Simulation summary

(10$\bar{1}$0) slab in vacuum with 4 cation layers cleaved from bulk wurtzite GaN (space group P6_3mc), bare by r2SCAN+rVV10 (remark: not checked against measurements) → surface stress along the cell's 3.19 Å edge (positive if tensile) -1.92 N/m, surface stress perpendicular to the cell's 3.19 Å edge (positive if tensile) -1.15 N/m, magnitude of the shear surface stress along the cell's 3.19 Å edge 0.00 N/m